First-principles data

Mg(0001)/ζ-Fe2N-structured V₂C(110) was studied in r2SCAN+rVV10, where its interfacial work of separation equals 2.48 J/m², its work of adhesion (limited to the metal's work of cohesion) equals 1.33 J/m², its θc equals 0 deg and its interface distance d_int equals 1.65 angstrom. Within r2SCAN+rVV10, Si₂N₂O(110) grown on InGaZnO₄(112̄0) is found to have an interfacial work of separation of 2.13 J/m², a d_min (film–substrate) of 1.62 angstrom and an interfacial dipole energy of 1.44 eV. Within r2SCAN+rVV10, PtCoO₂(0001) grown on Pt₂Ge(112̄1) is found to have an interfacial work of separation of 4.50 J/m², a d_min (film–substrate) of 2.43 angstrom and a contact potential difference Φ(PtCoO₂) − Φ(Pt₂Ge) of -0.181 eV. Within r2SCAN+rVV10, Fd-3m LuIr2(110) on Pna21 MgSiN2(010) (remark: this method failed a lab check: work of separation) is found to have an interfacial work of separation of 2.34 J/m². Within r2SCAN+rVV10, Sr₃Ti₂O₇(001) grown on SrTiO₃(100) is found to have an interfacial work of separation of 2.91 J/m², a d_min (film–substrate) of 1.95 angstrom and an interfacial dipole energy of -2.59 eV. Within r2SCAN+rVV10, Os(0001) on Zr-ended CaZrO3(010) (orthorhombic perovskite structure) (remark: this method failed a lab check: a work of adhesion's change between two substrates) is found to have an interfacial work of separation of 1.78 J/m², a work of adhesion (limited to the metal's work of cohesion) of 1.78 J/m² and a θc of 121 deg. ZnSiAs₂(110) grown on Si(110) was studied in r2SCAN+rVV10, where its interfacial work of separation equals 2.57 J/m², its d_min (film–substrate) equals 2.33 angstrom and its interfacial dipole energy equals -0.302 eV. P-3m1 AgScSe2(10-12) on R-3m LaCuO2(11-20), fit 2 was studied in r2SCAN+rVV10, where its interfacial work of separation equals 0.971 J/m², its d_min (film–substrate) equals 1.99 angstrom and its interfacial dipole energy equals 2.42 eV.